At the PBEsol level, TaBeB (P-6m2) shows a λ × mean-squared phonon energy of 150 meV² and a logarithmically averaged phonon energy ħω_log of 30.8 meV.